DFT results

| compound | space group | system | theory | calculated largest Eg near the Fermi energy [eV] | calculated energy of the lowest unoccupied state relative to the highest occupied state [eV] |
|---|---|---|---|---|---|
| MgInAlO4 | R3m | - | HSE06@PBE | 4.268 | 4.268 |
| InGaAl5As7 | P1, no. 1 | point defect V_{As}^0 (site 3 of 7), 28-atom supercell | DFT-PBE | 0.472 | 0.000 |
| InGaAl2O6 | Cm, no. 8 | - | mBJ | 4.604 | 4.604 |
| Mo2SSe3 | P-3m1, no. 164 | - | r²SCAN+rVV10 | 0.550 | 0.550 |